{"compound": "reaction MoH2Cp2* → MoHCp2* + H* on Mo(110) precovered with 1.1 (Cp) per nm²", "system": "surface cell area 1.75 nm²", "method": "optB88-vdW//rev-vdW-DF2", "remark": "the same calculation in rev-vdW-DF2 missed its lab check on clean surfaces' barriers; it may split as it lands; the barrier may be far too high, as the path may not begin at the reactant's lowest pose; only an estimate, as no saddle converged", "activation barrier relative to the adsorbed reactant [eV]": 0.34}
{"compound": "the reaction CH3CH2CH2C* → CH3CH2CHC* + H* on Ru(10-15)", "method": "r2SCAN+rVV10//rev-vdW-DF2", "remark": "the same calculation in rev-vdW-DF2 missed its lab check", "activation barrier relative to the adsorbed reactant [eV]": 0.43}
{"compound": "elementary step Rh(CH2CHCH2)(CO)* + * → Rh(CH2CHCH2)* + CO* on Rh(211)", "method": "rev-vdW-DF2", "remark": "this method missed its lab check; the saddle is mainly another motion than the bond's breaking", "activation barrier relative to the adsorbed reactant [eV]": 0.39}